Task: estimate the DFT-HSE06 result for an oxygen divacancy in theta-alumina (in its lowest form at each charge) (remark: the supercell may bias an open shell's anisotropy; not checked against measurements).
Answer: variation in defect formation energy with Fermi level at the top of the valence band, charge state -1, isotropic volume change of -1.5% -33 meV, variation in defect formation energy with Fermi level at the top of the valence band, charge state -1, isotropic volume change of +1.5% 18 meV, change in defect formation energy at -2% biaxial strain in the (001) plane for charge state -1, with the Fermi level at the VBM -92 meV, change in defect formation energy at +2% biaxial strain in the (001) plane for charge state -1, with the Fermi level at the VBM 15 meV, ΔE^f (q = -1, E_F = E_v, σ ∥ [100], ε = -1%) 6 meV and ΔE^f (q = -1, E_F = E_v, σ ∥ [100], ε = +1%) -12 meV

Task: estimate the DFT-HSE06 result for P on C's site next to interstitial O in 4H-SiC (P63mc) (in its lowest form at each charge) (remark: not checked against measurements).
Answer: variation in defect formation energy with Fermi level at the top of the valence band, charge state -1, isotropic volume change of -1.5% 481 meV, variation in defect formation energy with Fermi level at the top of the valence band, charge state -1, isotropic volume change of +1.5% -468 meV, change in defect formation energy at -2% biaxial strain in the (001) plane for charge state -1, with the Fermi level at the VBM 1044 meV, change in defect formation energy at +2% biaxial strain in the (001) plane for charge state -1, with the Fermi level at the VBM -1195 meV, strain-induced shift in formation energy for the lowest-energy defect orientation, uniaxial stress along [100], -1% strain, q = -1, E_F = E_VBM 143 meV and strain-induced shift in formation energy for the lowest-energy defect orientation, uniaxial stress along [100], +1% strain, q = -1, E_F = E_VBM -261 meV